Computed values

Ti$_3$CO [#151] / r2SCAN / shear modulus G: 93 GPa / Young's modulus: 239 GPa
PdNi$_2$Ta [#99] / r2SCAN / shear modulus G: 96 GPa / Young's modulus: 253 GPa
MoZrO$_4$ [#141] / r2SCAN+U / shear modulus G: 141 GPa / Young's modulus: 360 GPa
CaCo2P2 [I4/mmm] / r2SCAN / shear modulus G: 87 GPa / Young's modulus: 202 GPa
Zr$_2$Hf$_2$CsN$_5$ [#166] / r2SCAN+rVV10 / shear modulus G: 98 GPa / Young's modulus: 247 GPa
Sn$_3$HfBi$_4$Ba$_4$K$_4$O$_{24}$ [#107] / r2SCAN / shear modulus G: 87 GPa / Young's modulus: 214 GPa
Th$_2$Sc$_2$CN$_3$ [#166] / r2SCAN / shear modulus G: 95 GPa / Young's modulus: 240 GPa
ZnBa$_2$O$_3$ [#44] / r2SCAN / shear modulus G: 30 GPa / Young's modulus: 79 GPa
Cu$_2$GeTeSe$_2$ [#44] / r2SCAN / shear modulus G: 29 GPa / Young's modulus: 75 GPa
MoCa$_3$O$_6$ [#14] / r2SCAN / shear modulus G: 67 GPa / Young's modulus: 172 GPa
BeHgF$_4$ [#88] / r2SCAN / shear modulus G: 29 GPa / Young's modulus: 78 GPa
Fe$_6$SiSb$_3$ [#176] / r2SCAN / shear modulus G: 22 GPa / Young's modulus: 61 GPa
BaY2Hf4Se12 [P-31m] / r2SCAN+rVV10 / shear modulus G: 20 GPa / Young's modulus: 51 GPa
CoMn$_{11}$P$_{23}$N [#1] / r2SCAN / shear modulus G: 109 GPa / Young's modulus: 246 GPa
RuLa [#63] / r2SCAN / shear modulus G: 14 GPa / Young's modulus: 38 GPa
Os$_4$CaNa$_2$P$_4$ [#139] / r2SCAN / shear modulus G: 54 GPa / Young's modulus: 135 GPa
Bi$_7$BeCuPd$_{15}$ [#1] / r2SCAN / shear modulus G: 22 GPa / Young's modulus: 61 GPa
VTiSbO$_6$ [#29] / r2SCAN+U / shear modulus G: 102 GPa / Young's modulus: 265 GPa
ZnVTiC [#186] / r2SCAN / shear modulus G: 90 GPa / Young's modulus: 225 GPa
Co$_4$Nb$_3$TiGe$_4$ [#215] / r2SCAN / shear modulus G: 95 GPa / Young's modulus: 243 GPa
ScLiTe$_2$ [#166] / r2SCAN / shear modulus G: 24 GPa / Young's modulus: 58 GPa
Fe$_5$Li$_3$O$_8$ [#11] / r2SCAN+U / shear modulus G: 76 GPa / Young's modulus: 192 GPa
Ga2Mo6N9 [P-62m] / r2SCAN / shear modulus G: 83 GPa / Young's modulus: 214 GPa
Sn$_2$Pt$_9$Tm [#164] / r2SCAN / shear modulus G: 71 GPa / Young's modulus: 191 GPa
Ti2Fe2Os2AlSb [P-4m2] / r2SCAN / shear modulus G: 133 GPa / Young's modulus: 335 GPa
diopside (MgCaSi$_2$O$_6$) / r2SCAN+rVV10 / shear modulus G: 76 GPa / Young's modulus: 189 GPa [experimental value: shear modulus = 67 GPa (Ca-pyroxene), Young's modulus = 160.3 GPa (diopside)]
CrIn$_{28}$Mg$_3$N$_{32}$ [#1] / r2SCAN / shear modulus G: 55 GPa / Young's modulus: 145 GPa
Zr$_{15}$Hf$_4$LuLiO$_{39}$ [#1] / r2SCAN / shear modulus G: 91 GPa / Young's modulus: 236 GPa
VMnO$_4$ [#63] / r2SCAN+U / shear modulus G: 41 GPa / Young's modulus: 109 GPa
Pt$_3$Mo [#59] / r2SCAN / shear modulus G: 104 GPa / Young's modulus: 279 GPa
CdGa2GeAs4 [I-42m] / r2SCAN / shear modulus G: 39 GPa / Young's modulus: 97 GPa
La4Si4O13 [P-1] / LDA / shear modulus G: 47 GPa / Young's modulus: 121 GPa